Computed values

W on In's site next to a vacancy of In in InGaZnO4 (P2/m) (Ga and Zn ordered in rows, charge +1, spin 1/2, on the In site with 6 O at a mean 2.19 Å and the In site with 6 O at a mean 2.19 Å, about C1 symmetry, nucleus: In with 6 O at 2.09 to 2.28 Å, 2.23 Å from the atom with the most spin) was studied in DD-PBE0 on HSE06 geometries, where its quadrupole coupling eQVzz/h of ¹¹⁵In equals 162 MHz and its net spin on the atom (in its Voronoi cell) equals -0.005 electrons.
Fe on the In site in c-indium oxide (charge 0, spin 5/2, on the In site with 6 O at a mean 2.19 Å, about C2 symmetry, nucleus: In with 6 O at 2.13 to 2.24 Å, 3.83 Å from the atom with the most spin, mean of 2 alike) was studied in r²SCAN on HSE06 geometries (remark: the sign means little, as η is near 1), where its quadrupole coupling eQVzz/h of ¹¹⁵In equals -98.5 MHz.
The complex formed by an O-site vacancy and In on the Hf site in monoclinic hafnium oxide (charge 0, spin 1/2, on the O site with 3 Hf at a mean 2.08 Å, about C1 symmetry, nucleus: In with 5 O at 2.12 to 2.32 Å, part of the defect and with the most spin) was studied in r²SCAN on HSE06 geometries (remark: this charge is never the stable one), where its quadrupole coupling eQVzz/h of ¹¹⁵In equals -125 MHz and its net spin on the atom (in its Voronoi cell) equals 0.323 electrons.